crystal	space group	theory	remark	enthalpy of mixing ΔH_mix from the P63/mmc end members Na2LiSb and Ag2LiSb [meV atom⁻¹]
NaAgLiSb	#186	r²SCAN+D3(BJ)	doubtful: the cell and its end members may not have kept one structure	-9.437